Computed values

ωB97X-D3(BJ) gives the gas-phase reaction WF6 + SiH3NHSiH3 → W(N(SiH3)2)F5 + HF (second reactant: a molecular model of an imide bridge; surface modeled: silicon nitride) an activation entropy at 298 K and 1 bar (from separated reactants, singlet path) of -192.3 J/(mol K) and a zero-point contribution to the activation enthalpy (from separated reactants, singlet path) of 2.8 kJ/mol. ωB97X-D3(BJ) predicts that the bimolecular gas-phase exchange GeCl4 + SiH(CH3)3 → GeHCl3 + SiCl(CH3)3 has an activation entropy at 298 K and 1 bar (from separated reactants, singlet path) of -155.5 J/(mol K) and a zero-point contribution to the activation enthalpy (from separated reactants, singlet path) of 2.6 kJ/mol. ωB97X-D3(BJ) gives the gas-phase oxidative addition CoCp(CO) + H2O → CoHCp(OH)(CO) an activation entropy at 298 K and 1 bar (from separated reactants, singlet path) of -164.9 J/(mol K) and a zero-point contribution to the activation enthalpy (from separated reactants, singlet path) of 2.2 kJ/mol. ωB97X-D3(BJ) predicts that the formation of Rh(CH2CHCH2)(C2H5)I(CO) from Rh(CH2CHCH2)(CO) and CH3CH2I by gas-phase oxidative addition has an activation entropy at 298 K and 1 bar (from separated reactants, singlet path) of -189.6 J/(mol K) and a zero-point contribution to the activation enthalpy (from separated reactants, singlet path) of 0.3 kJ/mol.